Simulation summary

Within r2SCAN+rVV10, MgCd2HgSTe3 [Pm] (remark: doubtful: it includes the strain energy of another functional's geometry) is found to have a heat of formation of -0.58 eV atom⁻¹.

tetragonal URhGa<sub>5</sub> [P4/mmm, #123] (uniaxially strained by +0.8% along [100]) was studied in optB86b-vdW, where its near-Fermi-level density of states (DOS, window half-width ≈ 0.2 eV) equals 0.628 states/eV per atom.

Within vdW-DF2, BaGa2Se4 [Cccm] (+1.5% biaxial strain in the (010) plane) is found to have a computed energy band gap of 1.47 eV.

thortveitite-type In<sub>2</sub>Si<sub>2</sub>O<sub>7</sub> (at 3 gigapascals) was studied in HSE06+BSE, where its index of refraction n at a wavelength of 589 nm accounting for electron-hole attraction equals 1.904.

Within r²SCAN, CuCoBr2I2 [P1] is found to have a B<sub>0</sub> of 9 GPa.

Within HSE06, NbCu<sub>3</sub>S<sub>4</sub> [I-42m] is found to have a computed energy band gap of 1.29 eV.

Cd<sub>4</sub>SSe<sub>2</sub>Te [R3m] was studied in r²SCAN, where its ρ equals 6.772 g cm⁻³, its nearest-neighbor distance averaged over all atoms equals 2.835 Å, its lattice constant a equals 4.039 Å and its c equals 39.95 Å.

Al<sub>3</sub>Cu<sub>5</sub>Pt<sub>4</sub> [P3m1] was studied in HSE06, where its average volume per atom equals 13.6 Å^3/atom.

Pb2SnZrO6 [P4/mmm] was studied in PBEsol, where its average volume per atom equals 13.9 Å^3/atom.

Within rev-vdW-DF2, Bi3S3O2 [I4/mmm] (at 4 GPa) (remark: doubtful: the gap is so narrow that the bands may be crossed or inverted) is found to have a computed energy band gap of 0.10 eV.

FeYC<sub>2</sub> [Cc] was studied in PET-OMat-S (machine-learned potential), where its minimum optical phonon frequency ω<sub>min</sub> at the Γ point (imaginary modes negative) equals 126.4 cm-1.

Within PBEsol, In<sub>2</sub>Cu<sub>2</sub>AgNi [P3m1] (remark: without LO-TO splitting) is found to have a maximum zone-center phonon frequency (no LO-TO splitting) of 199 cm-1.

Cu<sub>2</sub>BiScSe<sub>4</sub> [I-42m] was studied in HSE06, where its average volume per atom equals 26.3 Å^3/atom.

Within HSE06, MnFe [P-6m2] (P-6m2 order with 64% unlike pairs) is found to have a computed energy band gap of 0.00 eV.

Within PBEsol, Co<sub>2</sub>Ti<sub>3</sub>Si<sub>3</sub> [Cmcm] (-1.2% uniaxial strain parallel to [010]) is found to have a near-Fermi-level density of states (DOS, window half-width ≈ 0.4 eV) of 0.793 states/eV per atom, an energy difference ΔE with respect to the unstrained lattice of 1.403 meV/atom and a uniaxial stress (tension positive) of -2.485 GPa.

Within r2SCAN+D3(BJ), C8H9NOS [P-1] (remark: doubtful) is found to have an average electron effective mass of 3.44 m0.

Within WC, Rb2SrCdSb2 [P-4m2] is found to have a computed E<sub>g</sub>^dir of 0.545 eV.

Within PBEsol, CoMoW<sub>2</sub> [R-3m] is found to have a minimum optical phonon frequency ω<sub>min</sub> at the Γ point (imaginary modes negative) of -36.33 cm-1.

Within r²SCAN, Sn<sub>3</sub>AlSc<sub>12</sub> [P4/mmm] is found to have a heat of formation of -0.40 eV atom⁻¹.

Within PET-MAD-S 1.6 (machine-learned potential), Pb<sub>2</sub>SnSi<sub>13</sub> [P-42m] (-2.4% isotropic strain within the (001) plane) is found to have an energy difference ΔE with respect to the unstrained lattice of 10.10 meV/atom and a mean in-plane stress σ<sub>∥</sub> (positive = tensile) of -2.983 GPa.

Within PET-OMat-S (machine-learned potential), Au2Ag2Sn3 [Amm2] is found to have a heat of formation of -0.01 eV atom⁻¹.

AlTl<sub>2</sub>MgCa [I-4m2] was studied in optPBE-vdW, where its computed energy band gap equals 0.00 eV.

Within vdW-DF3-opt2, Rb4PtAs2 [R-3m] is found to have an average volume per atom of 39.0 Å^3/atom.

When unstrained GaCuS2 (I-42d) is measured, the electron mass is 0.13 m_e (phase-shift-difference). Within PBEsol, chalcopyrite GaCuS<sub>2</sub> (+0.75% uniaxial strain parallel to [100]) is found to have an average electron effective mass of 0.13 m0.